First-principles data

1. vitreous Si2N2O, reaction Si-N + HCl → Si-Cl + H-N of one molecule with one Si-N bond, in the reaction product formed at one typical 1.7 Å bond, where the attacked Si had 4 N ligands and the departing N bound 3 Si at 111° and 116° to that bond: r2SCAN+rVV10 (remark: a learned potential made the glass; the molecule splits at another bond first; the attacked bond doesn't fully break) distance from the attacked Si to the leaving N 1.87 Å, distance from the attacked Si to the molecule's Cl 2.13 Å, distance from the molecule's Cl to the transferred H 3.62 Å, distance from the leaving N to the transferred H 1.03 Å
2. vitreous Si4O5N2, reaction Si-N + H2 → Si-H + H-N of one molecule with one Si-N bond, at one 1.8 Å bond picked for a low transition state, with the attacked Si bonded to 3 N and 1 O, and the leaving N to 3 Si at angles of 88° and 129° to the bond, with the molecule beside it, before it reacts: r2SCAN+rVV10 (remark: a learned potential made the glass) distance from the attacked Si to the leaving N 1.80 Å, distance from the attacked Si to the molecule's attacking H 4.94 Å, distance from the molecule's attacking H to the transferred H 0.75 Å, distance from the leaving N to the transferred H 4.16 Å